PET-MAD-S 1.6+D3(BJ) (machine-learned potential) run on Sn3Hf2S9Se (space group #8), atomically thin sheet, 1L finished: cleaving energy = 0.31 J/m^2
r2SCAN+rVV10 run on VMo3Se8 (space group #187), neutral missing molybdenum atom (site 1 of 2), 36-atom simulation cell finished: density of states within about 0.4 eV of the Fermi energy = 0.322 states/eV per atom, spin polarization near the Fermi level = -1.58 %, maximum spin magnetic moment on a single atom = 1.096 μB
SG4 run on Ba2MgAu6Si (space group R-3m) (remark: doubtful) finished: density of states within about 0.2 eV of the Fermi energy = 0.371 states/eV per atom
r2SCAN+SOC run on YCu4 (space group I4/mmm), Lu substituting for Y, 25% Lu finished: density of states within about 0.4 eV of the Fermi energy = 0.428 states/eV per atom
hybrid DFT (HSE06) run on Na3LiWO5 (space group P-1), (100) surface, 10.4 Å film finished: ionization potential = 4.27 eV
hybrid DFT (HSE06) run on Pb3S2Te (space group C2/c), (010) surface, 13.0 Å film finished: calculated minimum direct band gap = 1.486 eV
N12 run on In7P6As (space group #160), lead dopant on an indium site (site 2 of 7), 1 of 21 replaced (remark: doubtful: it includes the strain energy of another functional's geometry) finished: ΔE_sub = 1.45 eV
hybrid DFT (HSE06) run on InAgBaP2 (space group #12), (100) face, 12.9 Å thin film finished: calculated electronic band gap = 0.83 eV
r2SCAN+D3(BJ)-ATM run on AlGa2Sb3 (space group #36), (100) face, 6.5 Å thin film finished: ionization potential = 5.22 eV
r2SCAN+rVV10 run on NbFeSr2O6 (space group #225), zinc dopant on an iron site, 1 of 4 replaced (remark: not the ground state) finished: ΔE_sub = 1.34 eV
TM run on AlFe2B2 (space group #65), manganese dopant on an iron site, 1 of 10 replaced (remark: doubtful: it includes the strain energy of another functional's geometry) finished: ΔE_sub = -0.13 eV
hybrid DFT (HSE06) run on α-MoB2 (space group P6/mmm), N substituting for B, 1 in 16 finished: ΔE_sub = 2.05 eV
DFT-PBEsol run on CuSc2S, (110)-cut slab, ~10 Å thick, indexed on the ordered crystal's axes, outermost Sc replaced by Y finished: electron work function = 2.89 eV
DFT (r2SCAN) run on bcc Au, iron on a lattice site, 1 of 32 replaced (remark: doubtful: the run may have ended in a false, metastable or unconverged electronic or spin state) finished: ΔE_sub = 0.50 eV
LAK run on Pb3SSeTe (space group #12), chlorine dopant on a sulfur site, 1 of 6 replaced (remark: doubtful: it includes the strain energy of another functional's geometry) finished: ΔE_sub = -0.45 eV
DFT-PBEsol run on Zr4Ni8AlGaSb2 (space group C2/m) finished: calculated electronic band gap = 0.00 eV
DFT (r2SCAN) run on RhNb (space group #123), indium dopant on a niobium site, 6.25% In substitution finished: lattice parameter a = 2.861 Å, c-axis lattice parameter = 3.832 Å, mean dopant–neighbour distance over the 12 closest atoms = 2.839 Å, lattice volume change on a per-atom basis = 0.343 %
optB88-vdW run on Al2Ti6N (space group #164), neutral aluminum on the titanium site, 27-atom simulation cell finished: density of states within about 0.4 eV of the Fermi energy = 0.953 states/eV per atom
DFT-PBEsol run on Al4NiRu3 (space group #139), iron dopant on a nickel site, 1 of 4 replaced finished: density of states within about 0.4 eV of the Fermi energy = 0.557 states/eV per atom, spin polarization near the Fermi level = -14.91 %, M_tot per cell = 1.555 μB, maximum spin magnetic moment on a single atom = 1.316 μB
PBEsol+DMFT run on SnInCu2Pd2 (space group #107), (100) face, 3.8 Å thin film finished: largest screened d-shell local moment in the paramagnetic phase = 0.015 μB, max. instantaneous d moment = 0.637 μB, effective mass enhancement = 1.008
DFT-PBEsol run on Hf4C3N (space group #123), (110) face, 4.6 Å thin film finished: E_surf = 2.05 J/m^2
hybrid DFT (HSE06) run on MoW3S7Se (space group #6), neutral selenium self-interstitial, 24-atom simulation cell (remark: doubtful: the cells may differ in a second way, such as a distortion that only some of them made, so their differences needn't come from the stated change) finished: calculated largest gap near EF = 0.799 eV, calculated E_LUMO − E_HOMO = 0.799 eV
r2SCAN+rVV10 run on PtSe2Br2, neutral selenium on the bromine site in a sheet, 20-atom supercell, referenced to the pure elements (remark: doubtful: it includes the strain energy of another functional's geometry) finished: energy of formation = 1.57 eV
vdW-DF-cx run on PbO2 (space group #62), tantalum dopant on a lead site, 1 of 8 replaced finished: density of states within about 0.4 eV of the Fermi energy = 0.093 states/eV per atom